| Formula | Case | Functional | Remark | Result |
|---|---|---|---|---|
| a-SiO2 slab with 4.1 surface OH per nm² | C6H6 adsorbed, 1.45 nm² cell | r²SCAN+rVV10 | one patch of a glass that a learned potential made; the slab has a lower form | nearest-neighbour distance from the molecule's C to surface H 2.33 angstrom; Bader charge of the adsorbate 0.04 e |
| a-TiO2 slab with 4.1 surface OH per nm² | bis(ethylcyclopentadienyl)ruthenium adsorbed on a full inhibitor layer of acetylacetone (enol) (bound by Hacac + OH* → C5H7O2* + H2O; 2.0 per nm²), 1.46 nm² cell | r²SCAN+rVV10 | one patch of a glass that a learned potential made | nearest-neighbour distance from the molecule's C to surface H 2.21 angstrom; Δz of the precursor's Ru from the undisturbed layer's top heavy atom, positive above it -0.5 angstrom; Bader charge of the adsorbate 0.03 e |
| a-WO3 with 4.1 OH/nm² (W native oxide model) | 3-hexyne adsorbed, 1.46 nm² cell | r²SCAN+rVV10 | one patch of a glass that a learned potential made | nearest-neighbour distance from the molecule's C to surface H 2.06 angstrom; Bader charge of the adsorbate 0.10 e |
| a-Si3N4 slab terminated by NH2 (4.3 nm⁻²) and NH (4.3 nm⁻²) | bis(cyclopentadienyl)dimethylhafnium adsorbed, 1.16 nm² cell | r²SCAN+rVV10 | one patch of a glass that a learned potential made; the slab has a lower form | nearest-neighbour distance from the molecule's C to surface H 2.35 angstrom; Bader charge of the adsorbate 0.00 e |
| a-HfO2 slab with 6.7 surface OH per nm² | tetrakis(ethylmethylamido)hafnium adsorbed on a full inhibitor layer of (dimethylamino)trimethylsilane (bound by SiMe3(NMe2) + H* → SiC3H9* + C2H7N; 2.5 per nm²), 1.19 nm² cell | r²SCAN+rVV10 | one patch of a glass that a learned potential made | nearest-neighbour distance from the molecule's C to surface H 2.45 angstrom; Δz of the precursor's Hf from the undisturbed layer's top heavy atom, positive above it 1.4 angstrom; Bader charge of the adsorbate 0.01 e |
| a-Ta2O5 slab with 4.7 surface OH per nm² | bis(ethylcyclopentadienyl)ruthenium adsorbed on a full inhibitor layer of acetylacetone (enol) (bound by Hacac + OH* → C5H7O2* + H2O; 3.1 per nm²), less one molecule per cell,, 1.27 nm² cell | r²SCAN+rVV10 | one patch of a glass that a learned potential made; the slab has a lower form | nearest-neighbour distance from the molecule's C to surface H 2.15 angstrom; Δz of the precursor's Ru from the undisturbed layer's top heavy atom, positive above it -1.2 angstrom; Bader charge of the adsorbate 0.03 e |